Formula  Symmetry  Method  Result
Co1 H6 Li1 Ti1  F-43m  DFT-r2SCAN  mean net atomic charge of Li from Bader analysis 0.89 e; mean net atomic charge of Ti from Bader analysis 1.58 e; mean net atomic charge of Co from Bader analysis 0.14 e; mean net atomic charge of H from Bader analysis -0.43 e
Zr4AlC3  P63/mmc  DFT-r2SCAN  orbital-resolved DOS at EF for Zr 4d (eV⁻¹ per Zr atom) 0.28; orbital-resolved DOS at EF for Al 3p (eV⁻¹ per Al atom) 0.17; orbital-resolved DOS at EF for C 2p (eV⁻¹ per C atom) 0.034
Co1 Rb1 Te3 Ti1  P2_1/m  r2SCAN+rVV10  heat of formation -0.75 eV/atom
Au14ZnIn  P4/mmm  DFT-r2SCAN  DOS(EF) 0.30 per eV per atom